Computed values

1. an adlayer of NH3 on Al/Sc-terminated Al3Sc(111), 1.16 nm² cell: RPBE//rev-vdW-DF2 (remark: not checked against measurements) integral adsorption energy per adsorbate at 0.9 nm⁻² (negative if bound) -0.65 eV, integral adsorption energy per adsorbate at 3.4 nm⁻² (negative if bound) -0.51 eV, integral adsorption energy per adsorbate at 4.3 nm⁻² (negative if bound) -0.33 eV, integral adsorption energy per adsorbate at 5.2 nm⁻² (negative if bound) -0.20 eV
2. wurtzite GaN carrying Zn on the cation sublattice at 4.17% site occupancy and O on the anion sublattice at 4.17% site occupancy, zero stress, one Ga46Zn2N46O2 SQS supercell, coherent switching path through the planar layered-hexagonal structure: r2SCAN+rVV10 (remark: not checked against measurements) switching barrier Eb 462.5 meV per formula unit, ΔE between final and initial polarization states, E_final − E_initial, with dopants kept on their original sites -0.1 meV per formula unit
3. β-gallium oxide (space group #12), substitutional Co impurity at the Ga site (Co_{Ga}), charge -1, spin 3/2, on the Ga site with 6 O at a mean 2.00 Å, about Cs symmetry, nucleus: O with 2 Ga at 1.80 to 1.89 Å and 1 Co at 2.05 Å, 2.05 Å from the atom with the most spin, mean of 2 alike: hybrid DFT (HSE06) ¹⁷O isotropic hyperfine coupling constant -14.4 MHz, anisotropic ¹⁷O hyperfine coupling constant b (A∥ = a + 2b) -2.65 MHz, local spin population from Voronoi analysis 0.043 electrons, s contribution to the site's PAW-sphere spin magnetisation 0.005 electrons, p contribution to the site's PAW-sphere spin magnetisation 0.032 electrons
4. Pt (space group Fm-3m), Co on Pt's site at the intrinsic stacking fault on (111): DFT (r2SCAN) (remark: this method missed its lab check; this method probably overstates the magnetism) change in fault energy per 1% of sites, estimated for a dilute random solid solution 1.8 mJ/m²
5. unpassivated silicon (100) in the p(2×2) tilted-dimer structure, surface Si atom (bonded to 3 Si, and to O of the adsorbate; 0.4 Å below the adsorbate-free surface's top heavy atom) beside intact adsorbed acetone, adsorbate coverage of 0.85 per nm²: r2SCAN+rVV10 smallest bonded Si–Si distance 2.34 Å, largest bond length d(Si–Si) 2.36 Å, Si–O bond length to the adsorbate 1.69 Å
6. monoclinic ZrO2 (space group P21/c), Mn on Zr's site, in its lowest form at each charge: DFT (r2SCAN) (remark: the supercell may bias an open shell's anisotropy; not checked against measurements) slope of the defect formation energy versus biaxial strain in the (001) plane (tensile positive) for charge state 0 180 meV/%, strain derivative of the defect formation energy under uniaxial tension along [100], charge state 0 25 meV/%
7. iridium monosilicide (space group #62), freestanding NW (wire axis ∥ [010], D = 0.47 nm), 4 atoms per unit cell, composition Ir2Si2, T = 300 K, transport along the wire axis: DFT (r2SCAN) (remark: not checked against measurements; very sensitive to the Fermi level) ballistic conductance 1.28 G₀, area-specific ballistic conductance G_bal/A 0.569 ×10¹⁵ S/m², bulk-normalized ballistic conductance per area 0.836, conductivity relative to bulk at the same constant relaxation time 1.50
8. Ru(0001) (clean surface), reaction Hf(NMe2)4 → C8H23HfN4* + H* (by C-H scission; Hf(NMe2)4 = tetrakis(dimethylamido)hafnium) at a full inhibitor layer of chlorotrimethylsilane (bound by SiMe3Cl → SiC3H8Cl* + ½ H2; 1.9 per nm²), less one molecule per cell,, 1.57 nm² periodic slab, gas held at 10 Pa: transition-state theory on r2SCAN+rVV10 (remark: not checked against measurements; the inhibitors move aside, over an unknown barrier; the reference layer relaxed to a lower form; with estimated vibrations) base-10 logarithm of the per-site net rate in s⁻¹ at 150 °C, assuming no competing reactions 4.1, base-10 logarithm of the per-site net rate in s⁻¹ at 250 °C, assuming no competing reactions 4.1, base-10 logarithm of the per-site net rate in s⁻¹ at 350 °C, assuming no competing reactions 4.0
9. gas-phase reaction CF4 → CF3 + F: a collision-limit estimate on r2SCAN-D4//PBE0-D3(BJ) (remark: not checked against measurements) log10(k∞,max/s⁻¹) at 200 °C -39.5, log10(k∞,max/s⁻¹) at 300 °C -29.4, log10(k∞,max/s⁻¹) at 400 °C -22.3
10. amorphous Si2N2O substrate exposing 1.7 NH2, 3.4 OH and 3.4 NH sites per square nanometer, reaction O-H* + SiH3Me → O-SiH2Me* + H2 (SiH3Me = methylsilane), 1.18 nm² periodic slab, gas held at 10 Pa: transition-state theory on ωB97M-V//r2SCAN+rVV10 (remark: r2SCAN+rVV10 missed its lab check on sticking probabilities; its edge-sharing tetrahedra may be unusually reactive; one patch of a glass that a learned potential made; the slab has a lower form) Ea(from adsorbed state, 250 °C) in the Arrhenius rate law 1.40 eV, common logarithm of the forward reaction rate coefficient (per second, from the adsorbed state) at 250 °C -2.1, log10(k_rev/s⁻¹) at 250 °C -8.8, base-10 logarithm of the reactive sticking coefficient, 250 °C -14.0
11. thermal ALD of Rh on Rh(111) using CpRh(COD) and CH3CH(CH3)OH, doses: 10 Pa for 2 s then 100 Pa for 10 s, with 5 s purges, cod: 1,5-cyclooctadiene: a mean-field microkinetic model on RPBE//rev-vdW-DF2 (worse than guessing on published processes) (remark: this model missed its lab check; the model has no sink for the precursor's carbon, so any that stays limits growth; no growth of Rh; that may be false, as this functional puts deposition too far uphill) net GPC (Rh, 100 °C) 0.00 atoms/nm², net GPC (Rh, 200 °C) 0.00 atoms/nm², net GPC (Rh, 300 °C) 0.00 atoms/nm², net GPC (Rh, 400 °C) 0.00 atoms/nm²
12. zinc selenide, substitutional Mg impurity at the Zn site (Mg_{Zn}), with 1 × 10²⁰ cm⁻³ of charge-neutral defects: r2SCAN + T-matrix and Boltzmann transport (remark: this method missed its lab check) mean phonon-defect scattering rate τ⁻¹ at 0.5 THz from the mass perturbation VM alone 0.0069 ns⁻¹, mean phonon-defect scattering rate τ⁻¹ at 1 THz from the mass perturbation VM alone 0.14 ns⁻¹, mean phonon-defect scattering rate τ⁻¹ at 1.5 THz from the mass perturbation VM alone 1.0 ns⁻¹, mean phonon-defect scattering rate τ⁻¹ at 2 THz from the mass perturbation VM alone 6.7 ns⁻¹, mean phonon-defect scattering rate τ⁻¹ at 3 THz from the mass perturbation VM alone 43 ns⁻¹
13. gaseous InCl(NMe2)⁺, singlet, in loosely held pieces, cation of: chloro(dimethylamido)indium: ωB97X-D3(BJ) r(In-Cl) 2.527 Å, r(In-N) 5.545 Å
14. decomposition of surface-bound Mo(CH3C(O)CHC(CH2)O) to adsorbed Mo and adsorbed CH3C(O)CHC(CH2)O on molybdenum (111): optB88-vdW//rev-vdW-DF2 (remark: the same calculation in rev-vdW-DF2 missed its lab check; the barrier may be far too high, as the path may not begin at the reactant's lowest pose) forward barrier Ea,fwd, referenced to the adsorbed reactant 0.35 eV
15. formation of the AlCl(OCH2CF3)⁺/Cl⁻ ion pair (cation rearranged) in electron collisions with free AlCl2(OCH2CF3) molecules: ωB97M-V//ωB97X-D3(BJ) (remark: not checked against measurements) thermochemical threshold at 0 K 8.13 eV
16. 4H-silicon carbide, Ta interstitial defect (Ta_{i}), charge-state-specific ground-state geometry: hybrid DFT (HSE06) (remark: not checked against measurements) lowest diagonal component of the elastic dipole tensor in its principal axes, for charge state +3 and a Fermi level at the valence band edge (positive if it swells the crystal) 23.7 eV, P2 (principal elastic dipole components ordered P1 ≤ P2 ≤ P3, positive = expansive), q = +3, EF = E_VBM 26.3 eV, highest elastic dipole principal value for the defect with charge +3, Fermi level at the top of the valence band (expansion positive) 27.9 eV
17. a-In–Ga–Zn–O with cation ratio In:Ga:Zn = 4:2:3, In atom (bonded to 6 O at 2.11 to 2.23 Å), pristine structure from quench run 6: DFT (r2SCAN) (remark: such values missed their lab check, which had only other elements; a learned potential made the glass) ¹¹⁵In C_Q -111 MHz, electric field gradient asymmetry parameter 0.14
18. self-trapped holes (peroxide, charge state +2) in amorphous In-Zn-O (In:Zn = 1:5), on atoms within a few Å of an O site at the top of the valence band, originally bonded to Zn at 1.90 Å, Zn at 1.98 Å, Zn at 1.98 Å, Zn at 2.18 Å, Zn at 2.29 Å: DD-PBE0 (remark: a learned potential made the glass; not checked against measurements, and a related check on crystals missed; one site in one model) trap depth Ec − Et (2+/0) 1.68 eV, trap level Et − Ev (2+/0) 0.99 eV
19. amorphous Si3N4 film surface with NH2 and NH site densities of 4.3 and 4.3 nm⁻², respectively, reaction N-H* + Ru(tmm)(CO)3 → N-Ru(CO)3(tmm·H)* (Ru(tmm)(CO)3 = tricarbonyl(trimethylenemethane)ruthenium) at a full inhibitor layer of butylamine (bound by BuNH2 → C4H11N*; 1.7 per nm²), less one molecule per cell,, 1.16 nm² periodic slab, gas held at 10 Pa: transition-state theory on HSE06-D3(BJ)//r2SCAN+rVV10 (remark: not checked against measurements; a lower path may exist; from a constrained structure, not a true saddle; its edge-sharing tetrahedra may be unusually reactive; one patch of a glass that a learned potential made; the slab has a lower form; the true top may be higher; with estimated vibrations) common logarithm of the forward reaction rate coefficient (per second, from the adsorbed state) at 250 °C 2.7
20. initially bare Cu(100), after adsorbing 15.8 Cl per nm², removal of one surface atom as CuCl2(g), 1.01 nm² cell: r2SCAN+rVV10 (remark: not checked against measurements; a rebuilt layer, which a real surface needn't reach; an upper bound) lowest-energy removal cost among the sites examined, any ligands taken off the surface 2.20 eV
21. CH3CH(CH2)CH3 transfer from adsorbed Al(CH3CH(CH2)CH3)Cl to the Al/Rh-terminated RhAl(110) surface leaving adsorbed AlCl: rev-vdW-DF2 (remark: this method puts whole depositions too far uphill) ΔE_rxn (species adsorbed separately) 0.03 eV
22. tungsten disilicide (space group #139), C11b crystal, compressed along [100], cell otherwise free to relax: DFT (PBEsol) (remark: past the first instability in r2SCAN) compressive true stress σ_true at 16% compressive strain 11.5 GPa
23. decomposition of adsorbed Al(CH3)2Cl to adsorbed Al(CH3)Cl and adsorbed CH3 on the Ni(111) surface: RPBE//rev-vdW-DF2 (remark: it probably has a faster way to split) ETS − E(gas-phase reactant) -0.17 eV
24. outward diffusion of O at the Ru/Si-terminated CsCl-type RuSi(110) surface, O_sub → O_ads at 1.4 atoms nm⁻², minimum-energy sites, subsurface site taken within the first 2.15 Å: BEEF-vdW on rescaled rev-vdW-DF2 geometries (remark: not checked against measurements) ZPE-uncorrected overall barrier 0.11 eV